First-principles data

initially bare Mo(100), after adsorbing 30.3 F per nm², removal of one surface atom as MoF2(g), 0.79 nm² cell; rev-vdW-DF2//r²SCAN+rVV10 (remark: not checked against measurements; a rebuilt layer, which a real surface needn't reach; an upper bound; its electronic state is in doubt; r2SCAN+rVV10's magnetism here may be an artefact); removal energy at the easiest site found, with any ligands taken from the surface 4.23 eV
Si(100) 2×1 with both atoms of every dimer bearing one H, and Br in place of 5.1 H per nm², removal of one surface atom as SiBr2(g), periodic surface cell, 1.18 nm² in area; r²SCAN+rVV10 (remark: not checked against measurements; an upper bound); removal energy at the easiest site found, with any ligands taken from the surface 5.74 eV
O-covered Cu(100) at a coverage of 7.9 O atoms/nm², starting from the clean surface, removal of one surface atom as CuO(g), periodic surface cell, 1.01 nm² in area; r²SCAN+rVV10 (remark: not checked against measurements; an upper bound); removal energy at the easiest site found, with any ligands taken from the surface 5.75 eV
AlN(0001) with 75% of the surface Al atoms terminated by NH2 and 25% by NH3, after replacement of 3.0 NH2/nm² with F, removal of one surface atom as AlF3(g), periodic surface cell, 1.00 nm² in area; HSE06//r²SCAN+rVV10 (remark: not checked against measurements; an upper bound; the polar slab has an unscreened field); removal energy at the easiest site found, with any ligands taken from the surface 8.05 eV
rearranged form of amorphous Al2O3 with OH, after adsorbing 3.6 HCl per nm², removal of one surface atom as AlCl3(g), 1.11 nm² cell; HSE06//r²SCAN+rVV10 (remark: not checked against measurements; a rebuilt layer, which a real surface needn't reach; an upper bound; one patch of a glass that a learned potential made); removal energy at the easiest site found, with any ligands taken from the surface 2.62 eV
Si0.5Ge0.5(100)-(2×1) precovered with 1 ML H (one per dimer atom), after adsorptive uptake of 1.6 O/nm², removal of one surface atom as SiO(g), periodic surface cell, 1.23 nm² in area; HSE06//r²SCAN+rVV10 (remark: not checked against measurements; a rebuilt layer, which a real surface needn't reach; an upper bound; one random arrangement of the alloy); removal energy at the easiest site found, with any ligands taken from the surface 4.45 eV
bare 2×1-reconstructed diamond(100), dimers symmetric, following hydrogen adsorption to 15.8 × 10¹⁴ cm⁻², removal of one surface atom as CH4(g), periodic surface cell, 1.01 nm² in area; HSE06//r²SCAN+rVV10 (remark: not checked against measurements; an upper bound; r2SCAN+rVV10's magnetism here may be an artefact); removal energy at the easiest site found, with any ligands taken from the surface 8.96 eV
initially bare bixbyite In2O3(111), after replacing 6.8 O per nm² by 2 F each, removal of one surface atom as InF3(g), 1.78 nm² cell; r²SCAN+rVV10 (remark: not checked against measurements; a rebuilt layer, which a real surface needn't reach; an upper bound); removal energy at the easiest site found, with any ligands taken from the surface 5.81 eV